(100)-oriented Al2PAs surface (Pmn21), slab thickness = 9.8 Å
functional: PBEsol+D3(BJ)
remark: doubtful: it includes the strain energy of another functional's geometry
surface energy: 1.10 J/m2

PdAg3 (P63/mmc), (10-11) surface, 10.1 Å film
functional: PET-MAD-S 1.6 (machine-learned potential)
surface energy: 1.22 J/m2

copper cadmium gallium sulfide CuCd2GaS4 (Cm), (010) face, slab thickness = 7.8 Å
functional: SevenNet-0 (machine-learned potential)
surface energy: 0.25 J/m2

Tm-Au compound TmAu2 (I4/mmm), (001) face, slab thickness = 9.0 Å
functional: PBEsol+SOC
surface energy: 1.26 J/m2

Ba-Sr-Ca compound BaSr4Ca (P4/mmm), (110) face, slab thickness = 13.3 Å
functional: DFT-HSE06
remark: doubtful: it includes the strain energy of another functional's geometry
surface energy: 0.34 J/m2

Ca6GaAl (I4/mmm), (100) surface, 13.1 Å film
functional: DFT (LDA)
remark: doubtful: it includes the strain energy of another functional's geometry
surface energy: 0.65 J/m2

BaCa3Ge2 (Pmc21), (110) surface, 8.6 Å film
functional: optPBE-vdW
remark: doubtful: it includes the strain energy of another functional's geometry
surface energy: 0.71 J/m2

cobalt chromium arsenide CoCrAs2 (Pmn21), (100) face, slab thickness = 10.4 Å
functional: DFT-HSE06
remark: doubtful: it includes the strain energy of another functional's geometry
surface energy: 1.23 J/m2

(010)-oriented AlBN2 surface (Pc), slab thickness = 11.3 Å
functional: TM
remark: doubtful: it includes the strain energy of another functional's geometry
surface energy: 2.47 J/m2

lanthanum scandium nickel silicide LaScNi2Si2 (P-3m1), (11-20) face, slab thickness = 8.2 Å
functional: HISS
remark: doubtful: it includes the strain energy of another functional's geometry
surface energy: 1.65 J/m2

Ag-In compound Ag2In3 (C2/m), (100) face, slab thickness = 9.0 Å
functional: SevenNet-l3i5 (machine-learned potential)
surface energy: 0.26 J/m2

strontium copper indium sulfide SrCuInS3 (P21/m), (010) face, slab thickness = 7.8 Å
functional: DFT-r2SCAN
surface energy: 0.52 J/m2

(0001)-oriented hexagonal chromium disilicide surface, slab thickness = 10.5 Å
functional: rSCAN
remark: doubtful: it includes the strain energy of another functional's geometry
surface energy: 1.98 J/m2

HfPdCu (I4mm), (110) surface, 9.5 Å film
functional: DFT (LDA)
remark: doubtful: it includes the strain energy of another functional's geometry
surface energy: 1.87 J/m2

(101)-oriented palladium(II) selenide surface (P42/mmc), slab thickness = 12.7 Å
functional: r2SCAN+SOC
remark: doubtful: it includes the strain energy of another functional's geometry
surface energy: 0.56 J/m2

Na2TlAs (P21/m), (010) surface, 11.3 Å film
functional: DFT (LDA)
remark: doubtful: it includes the strain energy of another functional's geometry
surface energy: 0.51 J/m2

V-Pt compound VPt3 (P63/mmc), (0001) face, slab thickness = 6.7 Å
functional: DFT-HSE06
remark: doubtful: it includes the strain energy of another functional's geometry
surface energy: 1.55 J/m2

(111)-oriented vacancy-ordered double perovskite cesium tellurium chloride surface (Fm-3m), slab thickness = 6.0 Å
functional: DFT-PBEsol
surface energy: 0.06 J/m2

(010)-oriented Cd4HgS3Te2 surface (Cm), slab thickness = 4.3 Å
functional: DFT-PBEsol
surface energy: 0.25 J/m2

potassium indium selenide KInSe (Cmcm), (001) face, slab thickness = 13.0 Å
functional: optB88-vdW
remark: doubtful: it includes the strain energy of another functional's geometry
surface energy: 0.44 J/m2

calcium lead telluride Ca4PbTe5 (I4/mmm), (001) face, slab thickness = 15.8 Å
functional: DFT-HSE06
surface energy: 0.32 J/m2

Nb3Pd2 (I4/mmm), (101) surface, 5.5 Å film
functional: DFT-r2SCAN
surface energy: 2.29 J/m2

Y-Pd-Sn compound YPd2Sn2 (P4/nmm), (100) face, slab thickness = 4.4 Å
functional: rev-vdW-DF2
remark: doubtful: it includes the strain energy of another functional's geometry
surface energy: 0.94 J/m2

magnesium nickel silicide Mg2NiSi (P63/mmc), (10-10) face, slab thickness = 10.6 Å
functional: DFT-r2SCAN
surface energy: 1.49 J/m2